According to MS2, LaTaO$_4$ (lanthanum tantalate) [#115] has a m$_h$* (harmonic average over directions) of 8.728 m_e.